Calculated properties

crystal; symmetry; functional; remark; formation energy per atom [eV per atom]
MnNiTe2; P-3m1; DFT-PBE; doubtful: it includes the strain energy of another functional's geometry; -0.1